{"compound": "unsupported 8-cation-layer HfO2 (100) slab cleaved from the tetragonal P42/nmc phase", "system": "indexed with a = 3.6 Å, b = 3.6 Å, c = 5.2 Å, (2×1) surface cell, unpassivated", "method": "r2SCAN+rVV10", "remark": "not checked against measurements; it may have no barrier to the lower form; only metastable", "mean bond length in cation layer 1 (counted from the face with the higher vacuum level) [Å]": 2.052, "mean bond length in cation layer 2 (counted from the face with the higher vacuum level) [Å]": 2.133, "mean bond length in cation layer 3 (counted from the face with the higher vacuum level) [Å]": 2.138, "mean bond length in cation layer 4 (counted from the face with the higher vacuum level) [Å]": 2.141, "mean bond length in cation layer 5 (counted from the face with the higher vacuum level) [Å]": 2.139, "mean bond length in cation layer 6 (counted from the face with the higher vacuum level) [Å]": 2.156}
{"compound": "free-standing α-Al2O3(10-10) slab (corundum, R-3c) with 12 cation layers", "system": "2 oxygen per 62 Å² of each face exchanged for 2 fluorine apiece, indices for lattice parameters 4.8, 4.8 and 13.0 Å", "method": "r2SCAN+rVV10", "remark": "not checked against measurements", "mean bond length in cation layer 1 (counted from the surface, mean of both faces) [Å]": 1.822, "mean bond length in cation layer 2 (counted from the surface, mean of both faces) [Å]": 1.877, "mean bond length in cation layer 3 (counted from the surface, mean of both faces) [Å]": 1.888, "mean bond length in cation layer 4 (counted from the surface, mean of both faces) [Å]": 1.900, "mean bond length in cation layer 5 (counted from the surface, mean of both faces) [Å]": 1.899, "mean bond length in cation layer 6 (counted from the surface, mean of both faces) [Å]": 1.898}